{"compound": "orthorhombic In₂NAs", "space_group": "No. 31", "system": "S on the As site (S_As), +2.4% biaxial strain in the (001) plane (indexed on the ordered cell), 12.5% S doping", "method": "GGA-PBE", "calculated HOMO-LUMO energy gap ΔE_HL [eV]": 0.000}
{"compound": "rhombohedral ordered Ge₁.₅Si₁.₅N₄", "space_group": "No. 146", "system": "neutral native N interstitial (Nᵢ), 28-atom simulation cell", "method": "HSE06@PBE", "calculated HOMO-LUMO energy gap ΔE_HL [eV]": 1.969, "net spin magnetisation per cell [μB]": 1, "maximum local spin moment [μB]": 0.169}
{"compound": "monoclinic PtSnS₂Se₂", "space_group": "No. 6", "system": "In on the Sn site (In_Sn), 1 of 4 replaced", "method": "optB88-vdW", "calculated HOMO-LUMO energy gap ΔE_HL [eV]": 0.000}
{"compound": "orthorhombic ordered Si₀.₁₂₅Ge₀.₈₇₅", "space_group": "No. 35", "system": "at a (110) biaxial strain of -1%", "method": "GFN1-xTB (tight binding)", "calculated HOMO-LUMO energy gap ΔE_HL [eV]": 0.000}